When MoO2Cl2 adsorbed on a full inhibitor layer of pinacolborane (bound by HBpin + H* → BC6H12O2* + H2; 2.7 per nm²), less one molecule per cell, on amorphous Al2O3 surface bearing 7.2 OH groups per nm² (surface cell area 1.11 nm², p = 10 Pa) is calculated with transition-state theory on r²SCAN+rVV10 (remark: not checked against measurements; one patch of a glass that a learned potential made; the slab has a lower form; with estimated vibrations), the log10 of the fractional coverage of physisorbed or chemisorbed intact molecules in equilibrium with the gas at 400 °C, not counting reactions is -3.3.

We ran transition-state theory on HSE06-D3(BJ)//r²SCAN+rVV10 on MoO2Cl2 adsorbed on a full inhibitor layer of octylphosphonic acid (bound by OctPO3H2 + NH2* → PC8H18O3* + NH3; 4.3 per nm²), less one molecule per cell, on amorphous Si3N4 with 4.3 NH2 and 4.3 NH per nm² (1.16 nm² cell, gas at 10 Pa) (remark: not checked against measurements; one patch of a glass that a learned potential made; the reference layer relaxed to a lower form; the slab has a lower form; with estimated vibrations) and found that its log10 of the fractional coverage of physisorbed or chemisorbed intact molecules in equilibrium with the gas at 400 °C, not counting reactions is -8.8.

We ran transition-state theory on rev-vdW-DF2//r²SCAN+rVV10 on bis(cyclopentadienyl)nickel adsorbed on a full inhibitor layer of aniline (bound by aniline → C6H6N* + ½ H2; 4.5 per nm²), less one molecule per cell, on pristine (100) surface of TiN (surface cell area 1.78 nm², p = 10 Pa) (remark: not checked against measurements; with estimated vibrations) and found that its log10 of the fractional coverage of physisorbed or chemisorbed intact molecules in equilibrium with the gas at 250 °C, not counting reactions is -7.7.

We ran transition-state theory on rev-vdW-DF2//r²SCAN+rVV10 on tricarbonyl(trimethylenemethane)ruthenium adsorbed on a full inhibitor layer of 1,3-diisopropylimidazol-2-ylidene (bound by IiPr → IiPr*; 1.3 per nm²) on clean (111) facet of Cu (surface cell area 1.48 nm², p = 10 Pa) (remark: not checked against measurements; with estimated vibrations) and found that its log10 of the fractional coverage of physisorbed or chemisorbed intact molecules in equilibrium with the gas at 250 °C, not counting reactions is -10.6.